{"compound": "bare W(110)", "system": "reaction HfCl4 → HfCl3* + Cl* at a full inhibitor layer of thiophene (bound by thiophene → C4H4S*; 2.7 per nm²), less one molecule per cell,, 1.48 nm² cell", "method": "r2SCAN+rVV10", "remark": "not checked against measurements", "reaction energy before product desorption, relative to the separated reactants [eV]": -2.17}
{"compound": "IrF₅ adsorbed on Si-terminated IrSi(011) (axes b < a < c)", "method": "optB88-vdW//rev-vdW-DF2", "remark": "the same calculation in rev-vdW-DF2 missed its lab check; some starts fell apart, so it may be short-lived", "binding energy to the surface (negative if bound) [eV]": -5.86, "formation energy w.r.t. Ir(s) + HF(g) + H₂(g) [eV]": 0.09}
{"compound": "reactant complex for MoCl₅ + Si(OOH)(OSiH₃)₃ → Mo(OOSi(OSiH₃)₃)Cl₄ + HCl in the gas phase", "system": "doublet; second reactant: a molecular model of a hydroperoxide; surface modeled: silica", "method": "ωB97X-D3(BJ)", "molybdenum–chlorine distance for the bond that the reaction cleaves [Å]": 2.35, "MBO of the Mo–Cl bond that breaks in the reaction": 0.98, "hydrogen–oxygen distance for the bond that the reaction cleaves [Å]": 0.98, "MBO of the H–O bond that breaks in the reaction": 0.90, "Mo-O bond distance (bond that forms during the reaction) [Å]": 3.16, "Mayer bond order of the new Mo–O bond made by the reaction": 0.03}
{"compound": "RhTe", "space_group": "P63/mmc", "system": "(10-10) top surface, current in that plane and perpendicular to [-12-10], single crystal with fully diffuse surfaces", "method": "r2SCAN + a Boltzmann size-effect model", "remark": "not checked against measurements; its bulk resistivity comes from a calculation that missed its lab check", "square-wire resistivity at 295 K and 5 nm linewidth [micro-ohm cm]": 37.4, "square-wire resistivity at 295 K and 10 nm linewidth [micro-ohm cm]": 28.5, "square-wire resistivity at 295 K and 20 nm linewidth [micro-ohm cm]": 24.1}
{"compound": "ionizing electron–Al(NH₂)₂ collision in the gas phase that yields the Al(NH₂) cation, a neutral NH₂ fragment and 2 free electrons", "method": "ωB97M-V//ωB97X-D3(BJ)", "remark": "not checked against measurements", "thermochemical onset at 0 K [eV]": 10.95}
{"compound": "Nb₂O₅ glass", "system": "one He atom, at rest in the lowest-energy site of one cell, centered 2.95 Å from the nearest atom of the pristine glass, shortest contact He–O 2.95 Å", "method": "r2SCAN+rVV10", "remark": "a learned potential made the glass", "harmonic wavenumber ν̃ of the highest-frequency guest mode in a rigid glass matrix [cm^-1]": 130, "rigid-host harmonic frequency ω of guest mode 2 (in descending order of frequency) [cm^-1]": 100}
{"compound": "monolayer NbOCl₂ in the NbOI₂ structure", "system": "at +4% biaxial strain, uniform polarization reversal at fixed lattice, s is the path length over all atoms", "method": "r2SCAN+rVV10", "remark": "not checked against measurements", "energy relative to the start at s = 0.07 Å [meV per 8-atom cell]": 9.9, "energy relative to the start at s = 0.16 Å [meV per 8-atom cell]": 108.30, "energy relative to the start at s = 0.24 Å [meV per 8-atom cell]": 176.40, "energy relative to the start at s = 0.35 Å [meV per 8-atom cell]": 76.6, "energy relative to the start at s = 0.47 Å [meV per 8-atom cell]": 18.5}
{"compound": "amorphous InGaZnO_x (In/Ga/Zn molar ratio 2/2/1)", "system": "O atom (bonded to 1 In and 2 Ga; 3.27 Å from the defect) at interstitial H (charge -1; as H on metal; nearest metals Ga at 1.6 Å, In at 1.9 Å, Ga at 2.7 Å, Zn at 3.1 Å and Ga at 3.2 Å)", "method": "r2SCAN", "remark": "not checked against measurements; a learned potential made the glass; usually not the lowest form at this charge; without the cell's charged background, about 0.2 eV higher per unit of positive charge; with the core hole its sign may differ", "initial-state O 1s core-level shift (CLS) from the mean O binding energy in the defect-free film [eV]": -0.45, "initial-state O 1s core-level binding energy shift relative to the same atom in the defect-free structure [eV]": -0.08}
{"compound": "oxygen vacancy in amorphous gallium–zinc oxide (Ga:Zn atomic ratio 1:2)", "system": "156-atom supercell, sample 2", "method": "DD-PBE0 + transition-state theory with r2SCAN prefactors", "remark": "a learned potential made the glass; not checked against measurements; corrected for the glass's own relaxation", "log10 of the effective defect diffusivity in cm²/s at 100 °C, Fermi level at the conduction band minimum, including trapping at charge 0": -35.6, "log10 of the effective defect diffusivity in cm²/s at 200 °C, Fermi level at the conduction band minimum, including trapping at charge 0": -28.6, "log10 of the effective defect diffusivity in cm²/s at 300 °C, Fermi level at the conduction band minimum, including trapping at charge 0": -24.0, "log10 of the effective defect diffusivity in cm²/s at 400 °C, Fermi level at the conduction band minimum, including trapping at charge 0": -20.7}
{"compound": "a-InGaO (In:Ga = 1:2)", "system": "O atom (bonded to 3 Ga; 3.84 Å from the defect) at interstitial H (charge -1; as a hydroxyl; nearest metals In at 2.6 Å, In at 2.8 Å, Ga at 2.9 Å, Ga at 3.0 Å and Ga at 3.4 Å)", "method": "r2SCAN", "remark": "such values missed their lab check; a learned potential made the glass; metals trap two of the electrons, and in HSE06 such forms are almost never as stable as charge +1", "NQCC C_Q for ¹⁷O [MHz]": 5.57, "quadrupolar asymmetry parameter ηQ": 0.57}
{"compound": "gas-phase reaction SnCl3(StBu) → SnCl3(SH) + Me2C=CH2", "method": "ωB97M-V//PBE0-D3(BJ)", "remark": "not checked against measurements", "298 K reaction enthalpy [kJ mol⁻¹]": 83.2, "reaction Gibbs free energy at 298 K and 1 bar [kJ mol⁻¹]": 26, "reaction Gibbs free energy at 500 K and 1 bar [kJ mol⁻¹]": -15, "reaction Gibbs free energy at 700 K and 1 bar [kJ mol⁻¹]": -55}
{"compound": "SiO2 on Si(001) (model 2)", "system": "Si atom (bonded to 1 H at 1.63 Å, 1 O at 1.64 Å and 2 Si at 2.35 Å; bonded to the added H; 2.8 Å into the Si from the interface) at a regular Si-Si bond with added H (charge +1; 1.9 Å into the Si from the interface) in a stack", "method": "r2SCAN ΔSCF on HSE06 geometries", "remark": "atoms' shifts narrowly missed their lab check; one small model of the interface; the frozen core made Si's shifts 12% too large in test molecules", "Si 2p CLS vs. the same atom with the defect absent [eV]": 1.12}
{"compound": "Al(C2H5)F2 adsorbed on Al/Rh-terminated RhAl(110)", "method": "RPBE//rev-vdW-DF2", "remark": "the same calculation in rev-vdW-DF2 missed its lab check", "binding energy to the surface (negative if bound) [eV]": -1.08, "ΔE_form (ref. Al(s), CH₄(g), HF(g), H₂(g)) [eV]": -2.02}
{"compound": "a-InGaZnO₄ (low density, 4.75 g/cc)", "system": "O atom (bonded to 1 In and 2 Ga; 2.89 Å from the defect) at an O vacancy (charge 0; the missing O was bonded to 2 Ga and 1 Zn; nearest metals Zn at 1.3 Å, Ga at 1.6 Å, Ga at 1.7 Å, Ga at 3.5 Å and In at 3.8 Å)", "method": "LAK on r2SCAN geometries", "remark": "such values missed their lab check; a learned potential made the glass", "NQCC C_Q for ¹⁷O [MHz]": 5.26}
{"compound": "amorphous TiO2 with 4.1 OH per nm²", "system": "reaction [C4H9S]* + MoO2Cl2 → Cl* + [C4H9S]MoO2Cl at a full inhibitor layer of butanethiol (bound by BuSH + OH* → C4H9S* + H2O; 2.7 per nm²), less one molecule per cell,, 1.46 nm² cell, gas at 10 Pa", "method": "transition-state theory on optB88-vdW//r2SCAN+rVV10", "remark": "not checked against measurements; no saddle was found; one patch of a glass that a learned potential made; the adsorbed product is only the whole precursor, with a bridging ligand; the products lie above the transition state; with estimated vibrations", "log10 of the net turnover frequency in s⁻¹ at 250 °C, neglecting competing reactions": 4.1, "log10 of the net turnover frequency in s⁻¹ at 400 °C, neglecting competing reactions": 4.1, "log10 of the net turnover frequency in s⁻¹ at 550 °C, neglecting competing reactions": 4.1}
{"compound": "amorphous InGaZnO_x (In/Ga/Zn molar ratio 5/1/6)", "system": "O atom (bonded to 3 In and 1 Zn; 3.53 Å from the defect) at interstitial H (charge -1; as a hydroxyl; nearest metals In at 2.2 Å, Zn at 2.4 Å, Zn at 2.5 Å, In at 2.5 Å and In at 2.9 Å)", "method": "r2SCAN", "remark": "such values missed their lab check; a learned potential made the glass; metals trap two of the electrons, and in HSE06 such forms are almost never as stable as charge +1; includes a lasting rearrangement of the glass", "NQCC C_Q for ¹⁷O [MHz]": 3.20, "quadrupolar asymmetry parameter ηQ": 0.89}
{"compound": "amorphous In₂O₃ containing an H_i defect", "system": "180-atom supercell, sample 6", "method": "DD-PBE0 + transition-state theory with r2SCAN prefactors", "remark": "a learned potential made the glass; the activation energy is too high, to judge by measurements", "log10 of the defect diffusivity in cm²/s, charge +1, 100 °C": -19.4, "log10 of the defect diffusivity in cm²/s, charge +1, 200 °C": -15.7, "log10 of the defect diffusivity in cm²/s, charge +1, 300 °C": -13.2, "log10 of the defect diffusivity in cm²/s, charge +1, 400 °C": -11.4}
{"compound": "cassiterite (SnO₂)", "system": "boron atom occupying a tin lattice site (BSn), orientationally averaged, 1×10²⁰ cm⁻³ defects in the -1 charge state, B displaced on relaxation into an interstitial–vacancy-like pair, without phonon–carrier scattering", "method": "r2SCAN + T-matrix and Boltzmann transport", "remark": "this method missed its lab check on dopants that give free carriers", "κL (300 K, defect mass perturbation only) [W/(m K)]": 39.8}
{"compound": "one Y atom on free-standing pristine monolayer 1T-PtSe2", "method": "RPBE on r2SCAN+rVV10 geometries", "remark": "not checked against measurements; may not be converged; a trap on the path costs more to leave", "through-plane migration barrier across the sheet from the landing site [eV]": 0.37}
{"compound": "w-AlN", "system": "aluminum monovacancy next to the hydrogen interstitial (V_Al–Hᵢ), charge -1, spin 1/2, about Cs symmetry, nucleus: N with 4 Al at 1.89 to 1.93 Å, 2.87 Å from the atom with the most spin, mean of 2 alike", "method": "HSE06", "integrated p spin density inside the atomic PAW sphere [electrons]": 0.027}
{"compound": "the gas-phase dissociative ionization e⁻ + AlBr3(SMe2) → AlBr2(SMe2)⁺ + Br + 2 e⁻", "method": "CCSD(T)//ωB97X-D3(BJ)", "remark": "not checked against measurements", "thermochemical onset at 0 K [eV]": 10.43}
{"compound": "zinc-blende SiC", "system": "potassium atom occupying a carbon lattice site (KC), BTE-RTA, T = 300 K, q = +3, n_def = 1e20 cm⁻³, carrier-phonon scattering not included", "method": "PBEsol (partly with r2SCAN force constants) + T-matrix and Boltzmann transport", "remark": "the same calculation in r2SCAN missed its lab check on dopants that give free carriers; the defect's scattering is probably a little low; may not be converged in the phonon mesh; from a small supercell, whose images affect the defect strongly", "phonon frequency at 50% thermal conductivity accumulation [THz]": 3.4, "MFP below which phonons contribute 50% of the lattice thermal conductivity [nm]": 480}
{"compound": "bare (110) face of RuAl", "system": "C atom (bonded to 3 H and O; C-O 1.40 Å) of intact adsorbed Ti(OMe)4, at a coverage of 1.00/nm²", "method": "r2SCAN ΔSCF on r2SCAN+rVV10 geometries", "remark": "its lab check passed, but had no case like this", "carbon 1s electron binding energy below the Fermi level after calibration against a single experimental peak [eV]": 285.86}
{"compound": "SiOₓ glass (x = 1.5, simulated as Si₄₄O₆₆)", "system": "reaction Si-O + HF → Si-F + H-O of one molecule with one Si-O bond, attack on Si bonded to 3 O and 1 Si at one representative 1.63 Å bond, leaving O bonded to 2 Si, 146° bond angle at that O", "method": "r2SCAN+rVV10", "remark": "not checked against measurements; the glass is a bond-switching model", "energy of the pre-reaction complex relative to the gas-phase molecule and the bare glass [eV]": -0.43}
{"compound": "OH-terminated m-HfO₂(-111) (terminal OH: 2.3 nm⁻², bridging OH: 2.3 nm⁻²)", "system": "N atom (in C6H18HfN3; bonded to 2 C and Hf, and to Hf of the surface; one of 2 alike) of reacted Hf(NMe2)4 (split into C6H18HfN3 (on Hf and O) and C2H7N (with H from the slab, with no bond to the surface)), at a coverage of 0.76/nm²", "method": "r2SCAN on r2SCAN+rVV10 geometries", "remark": "other products may be lower", "Bader charge on N in the ground state [e]": -1.31, "final-state partial charge on N from Bader analysis, including the charge of the core hole [e]": -1.21, "Bader electrons gained by the adsorbate upon core-hole creation (overestimates the charge transfer)": 0.22, "spread of initial-state N 1s binding-energy shifts over like sites (maximum minus minimum) [eV]": 0.16}
{"compound": "hydroxylated α-cristobalite SiO₂(101) (single silanols, 4.9 OH/nm²)", "system": "C atom (in C10H23MoN3; bonded to 3 H and N) of the adsorbed product of the step O-Mo(NtBu)2(NMe2)* + O → O-Mo(NtBu)2(NMeCH2)* + OH (earlier: Mo(NtBu)2(NMe2)2 binds at O-H and loses NMe2 as HNMe2), at a coverage of 0.61/nm²", "method": "r2SCAN ΔSCF on r2SCAN+rVV10 geometries", "remark": "its lab check passed, but had no case like this; the product may have lower forms", "C 1s XPS binding energy referred to the vacuum level of the surface before adsorption and calibrated to a single measured peak [eV]": 291.79}
{"compound": "amorphous InGaZnO_x (In/Ga/Zn molar ratio 1/1/4)", "system": "In atom (bonded to 6 O at 2.18 to 2.38 Å), undefected host, quenched structure no. 2", "method": "r2SCAN with semicore states", "remark": "such values missed their lab check, which had only other elements; a learned potential made the glass", "indium-115 quadrupolar coupling C_Q [MHz]": 269}
{"compound": "Zn diffusion along the Σ5(210)[001] STGB in fcc Al", "method": "r2SCAN", "remark": "this method missed its lab check", "diffusion activation energy along [001], including any defect formation [eV]": 0.65, "diffusion activation energy along [1-20], including any defect formation [eV]": 0.96, "activation energy in the easiest direction minus the bulk value [eV]": -0.76, "Qgb,min − Q_bulk + E_seg [eV]": -0.97}
{"compound": "S-site As in free-standing 1T-PtS₂ single layer", "method": "HSE06", "most positive stable charge state [e]": 1, "minimum stable defect charge q_min [e]": -1}
{"compound": "Be/Hf co-substituted wurtzite AlN with cation-site fractions of 16.7% Be and 16.7% Hf", "system": "fully relaxed, single Al₃₂Be₈Hf₈N₄₈ SQS, single domain", "method": "LDA", "remark": "not checked against measurements", "C11 [GPa]": 317, "C12 [GPa]": 149, "C13 [GPa]": 136, "C33 [GPa]": 259, "C44 [GPa]": 106}
{"compound": "reaction 3 RhCl(PF3)2(g) + 11/2 SiH3N(CH3)2(g) → Rh3Si4(s) + 6 PF3(g) + 11/2 CH3NCH2(g) + 3/2 SiCl2(g) + 11 H2(g)", "method": "optB88-vdW//rev-vdW-DF2", "remark": "this method missed its lab check, putting depositions too far uphill", "ΔE_elec of reaction [eV]": 2.50, "free energy of reaction, ΔGr, at 200 °C and a partial pressure of 1 bar for each gas [eV]": -8.66, "free energy of reaction, ΔGr, at 300 °C and a partial pressure of 1 bar for each gas [eV]": -10.63, "free energy of reaction, ΔGr, at 400 °C and a partial pressure of 1 bar for each gas [eV]": -12.60}
{"compound": "aqueous Ti–N bond cleavage by H₂O₂ (O–O bond intact) in the Ti(OH)₃-NHTi(OH)₃ cluster model of an oxidized titanium nitride surface", "system": "3 additional explicit waters, etchant concentration 1 mol/L, via initial coordination of the entering group to the metal", "method": "LC-ωPBE-D3(BJ)/SMD//B3LYP-D4", "remark": "this method missed its lab check; the metal has fewer neighbors than in many solids, so may react far more easily than its film; the metal may hold too few waters; ωB97M-V's barriers on metals are below measured ones; forms with a further bridge, which can be much lower, were left out", "overall free-energy barrier ΔG‡ (25 °C, largest climb from the reactants or any earlier minimum) [kJ mol⁻¹]": 50.0, "log10 of the Eyring rate constant per bond (s⁻¹) at 25 °C and 1 M etchant": 4.0}